First-principles data

## Ag2SiTe4Zn in I-42m, 300 K
r2SCAN+rVV10 results
median MFP of heat-carrying phonons: 13 nm
median vg of heat-carrying phonons: 1.6 km/s
median τph (heat carriers): 10 ps

## Ta2Co2AlSb in I-42d, electrons
HSE06 with spin–orbit coupling results
thermopower at 300 K for a doping level of 1e+18 cm⁻³: -569 μV K⁻¹
thermopower at 300 K for a doping level of 1e+19 cm⁻³: -373 μV K⁻¹
thermopower at 300 K for a doping level of 1e+20 cm⁻³: -190 μV K⁻¹
thermopower at 300 K for a doping level of 1e+21 cm⁻³: -57 μV K⁻¹

## Ti5Ge4 in Pnma
PBEsol results
ħω_ph at 50% of cumulative ρ(77 K): 17 meV

## Cu9SbAs2S12 in I-42m, holes
r2SCAN with spin–orbit coupling results
remark: The undoped crystal's own electrons and holes change the coefficient by 10 μV/K or more up to 10²⁰ per cm³ at 300 K, up to 10²⁰ at 600 K and up to 10²¹ at 900 K, and the second set's often at heavier doping and lower temperature too. Those values hang on the overlap, and on giving electrons and holes the same relaxation time. r2SCAN can close a real gap. HSE06 gives these bands a gap of 0.62 eV
peak τ-scaled power factor σS²/τ at 300 K: 12 ×10¹⁰ W/(m K² s)
peak τ-scaled power factor σS²/τ at 600 K: 30 ×10¹⁰ W/(m K² s)
peak τ-scaled power factor σS²/τ at 900 K: 41 ×10¹⁰ W/(m K² s)

## K4P2Zn in R-3m, electrons
r2SCAN with spin–orbit coupling results
maximum S²σ/τ at 900 K for abs(S) ≥ 100 μV/K: 12 ×10¹⁰ W/(m K² s)

## Mg6SeS5 in C2/m
r²SCAN results
maximum phonon frequency: 394 cm^-1
maximum longitudinal phonon frequency at the Gamma point: 394 cm^-1
first moment of the normalized phonon density of states: 216 cm^-1
θD (from mean phonon frequency): 415 K
maximum phonon gap width Δω_max: 0 cm^-1
zero-point energy: 40.2 meV/atom

## La6O12W in R-3, 300 K
r²SCAN results
lattice thermal conductivity along the a axis: 3.2 W m⁻¹ K⁻¹
lattice contribution to the b-axis thermal conductivity: 3.2 W m⁻¹ K⁻¹
c-axis lattice thermal conductivity: 4.0 W m⁻¹ K⁻¹

## BaNb4O11 in P6322
r²SCAN results
E_f: -3.00 eV atom⁻¹

## Fe2RbSe3 in Cmcm
r2SCAN+rVV10 results
atomic volume: 25.9 Å³ per atom

## MgPd2 in Pnma
r²SCAN results
ħω_ph at 50% of cumulative ρ(77 K): 12 meV

## Al3Pt2 in P-3m1
PBEsol with spin–orbit coupling results
plasma frequency: 5.2 eV
Fermi-surface rms of the electron group velocity: 0.96 ×10⁶ m/s
total DOS at the Fermi level (both spins): 0.18 per eV per atom
EPC constant λ: 0.17
transport electron-phonon coupling constant: 0.17
median phonon energy weighted by α_tr²F(ω)/ω: 17 meV

## Mg3O11Ta6 in P-3m1
r2SCAN with spin–orbit coupling results
remark: The undoped crystal's own electrons and holes change the coefficient by 10 μV/K or more up to 10¹⁹ per cm³ at 600 K and up to 10²⁰ at 900 K, and the second set's often at heavier doping and lower temperature too. Those values, of which some even have their sign reversed, hang on the gap, and on giving electrons and holes the same relaxation time. r2SCAN usually makes a gap too narrow. HSE06 gives these bands a gap of 1.17 eV
intrinsic conductivity per unit relaxation time (σ/τ) at T = 300 K: 0.00017 ×10¹⁸ per Ω m s
intrinsic conductivity per unit relaxation time (σ/τ) at T = 600 K: 0.060 ×10¹⁸ per Ω m s
intrinsic conductivity per unit relaxation time (σ/τ) at T = 900 K: 0.51 ×10¹⁸ per Ω m s